DFT results

We ran r2SCAN with semicore states on an In atom (bonded to 6 O at 2.06 to 2.26 Å) in amorphous InGaZnO$_{4}$ with a low mass density of 5.53 g cm⁻³ (defect-free quenched configuration #3) (remark: such values missed their lab check, which had only other elements; a learned potential made the glass) and found that its ¹¹⁵In nuclear quadrupole coupling constant (C_Q) is 181 MHz.

When an In atom (bonded to 5 O and 1 H; to 5 O without the defect; 1.88 Å from the defect) at interstitial H (charge -1; as H on metal; nearest metals In at 1.8 Å, In at 1.9 Å, Ga at 2.8 Å, In at 3.4 Å and Ga at 3.5 Å) in amorphous oxide with a metal composition of In:Ga:Zn = 2:1:1 is calculated with r2SCAN (remark: such values missed their lab check, which had only other elements; a learned potential made the glass; usually not the lowest form at this charge), the ¹¹⁵In nuclear quadrupole coupling constant (C_Q) is 60 MHz and the η$_{Q}$ is 0.67.

When an In atom (bonded to 6 O at 2.13 to 2.23 Å) in amorphous oxide with a metal composition of In:Ga:Zn = 5:1:6 (defect-free quenched configuration #2) is calculated with HSE06 on r2SCAN geometries (remark: such values missed their lab check, which had only other elements; a learned potential made the glass), the ¹¹⁵In nuclear quadrupole coupling constant (C_Q) is -107 MHz.

We ran r2SCAN on an In atom (bonded to 5 O; 3.87 Å from the defect) at an O vacancy (charge 0; the missing O was bonded to 3 In; nearest metals In at 1.8 Å, In at 1.8 Å, In at 2.1 Å, Ga at 3.6 Å and Zn at 3.7 Å) in amorphous oxide with a metal composition of In:Ga:Zn = 3:1:2 (remark: such values missed their lab check, which had only other elements; a learned potential made the glass) and found that its ¹¹⁵In nuclear quadrupole coupling constant (C_Q) is 242 MHz and its η$_{Q}$ is 0.83.

When an In atom (bonded to 6 O; to 5 O without the defect; 2.79 Å from the defect) at interstitial H (charge +1; as a hydroxyl; nearest metals In at 2.5 Å, Zn at 2.6 Å, In at 2.8 Å, In at 2.8 Å and Zn at 2.8 Å) in amorphous oxide with a metal composition of In:Ga:Zn = 3:1:1 is calculated with r2SCAN (remark: such values missed their lab check, which had only other elements; a learned potential made the glass; includes a lasting rearrangement of the glass; the sign means little, as η is near 1), the ¹¹⁵In nuclear quadrupole coupling constant (C_Q) is -106 MHz and the η$_{Q}$ is 0.90.

When an In atom (neighbours O at 2.14, 2.20, 2.21, 2.33, 2.41 and 2.48 Å; H at 1.84 Å; nearest metal In at 3.33 Å; 1.84 Å from the defect) at interstitial H (charge -1; as H on metal; nearest metals In at 1.8 Å, In at 2.0 Å, Ga at 2.8 Å, In at 3.0 Å and Ga at 3.7 Å) in amorphous indium gallium oxide with an atomic In:Ga ratio of 3:1 is calculated with LAK on r2SCAN geometries (remark: such values missed their lab check, which had only other elements; a learned potential made the glass; usually not the lowest form at this charge), the ¹¹⁵In nuclear quadrupole coupling constant (C_Q) is 209 MHz and the η$_{Q}$ is 0.63.

We ran r2SCAN on an In atom (bonded to 5 O at 2.05 to 2.27 Å) in amorphous oxide with a metal composition of In:Ga:Zn = 5:1:3 (defect-free quenched configuration #1) (remark: such values missed their lab check, which had only other elements; a learned potential made the glass) and found that its ¹¹⁵In nuclear quadrupole coupling constant (C_Q) is -330 MHz and its η$_{Q}$ is 0.52.

We ran HSE06 on r2SCAN geometries on an In atom (bonded to 5 O; 3.69 Å from the defect) at an O vacancy holding one H (charge +1; as H on metal; the missing O was bonded to 3 In; nearest metals In at 2.3 Å, In at 2.7 Å, In at 2.8 Å, In at 2.8 Å and In at 3.6 Å) in amorphous In$_{2}$O$_{3}$ (a-In$_{2}$O$_{3}$) (remark: such values missed their lab check, which had only other elements; a learned potential made the glass) and found that its ¹¹⁵In nuclear quadrupole coupling constant (C_Q) is 223 MHz.

We ran HSE06 on r2SCAN geometries on an In atom (bonded to 5 O; to 6 O without the defect; 2.12 Å from the defect) at an O vacancy (charge +2; the missing O was bonded to 1 In and 2 Zn; nearest metals In at 2.1 Å, Zn at 2.3 Å, Zn at 3.0 Å, Ga at 3.3 Å and Zn at 3.4 Å) in amorphous oxide with a metal composition of In:Ga:Zn = 1:3:6 (remark: such values missed their lab check, which had only other elements; a learned potential made the glass) and found that its ¹¹⁵In nuclear quadrupole coupling constant (C_Q) is -380 MHz.

We ran LAK on r2SCAN geometries on an In atom (bonded to 5 O; 3.07 Å from the defect) at an O vacancy holding one H (charge +1; as H on metal; the missing O was bonded to 3 In and 1 Ga; nearest metals In at 2.2 Å, In at 2.2 Å, In at 2.3 Å, Ga at 2.4 Å and In at 3.1 Å) in amorphous oxide with a metal composition of In:Ga:Zn = 4:1:1 (remark: such values missed their lab check, which had only other elements; a learned potential made the glass) and found that its ¹¹⁵In nuclear quadrupole coupling constant (C_Q) is -78 MHz.

When an In atom (bonded to 6 O; to 5 O without the defect; 3.88 Å from the defect) at an O vacancy (charge 0; the missing O was bonded to 3 In; nearest metals In at 1.9 Å, In at 2.0 Å, In at 2.3 Å, In at 3.5 Å and In at 3.8 Å) in amorphous oxide with a metal composition of In:Ga:Zn = 10:1:1 is calculated with r2SCAN (remark: such values missed their lab check, which had only other elements; a learned potential made the glass; it may ionize in a larger cell), the ¹¹⁵In nuclear quadrupole coupling constant (C_Q) is -127 MHz and the η$_{Q}$ is 0.83.

We ran r2SCAN on an In atom (with a share of the trapped electrons; neighbours O at 2.13, 2.21, 2.27 and 2.57 Å; nearest metal In at 3.15 Å; 2.41 Å from the defect) at interstitial H (charge -1; as a hydroxyl; nearest metals In at 2.4 Å, In at 2.7 Å, In at 2.7 Å, In at 2.8 Å and In at 3.0 Å) in amorphous indium gallium oxide with an atomic In:Ga ratio of 1:2 (remark: such values missed their lab check, which had only other elements; a learned potential made the glass; it may ionize in a larger cell; metals trap two of the electrons, and in HSE06 such forms are almost never as stable as charge +1; includes a lasting rearrangement of the glass) and found that its ¹¹⁵In nuclear quadrupole coupling constant (C_Q) is 315 MHz and its η$_{Q}$ is 0.39.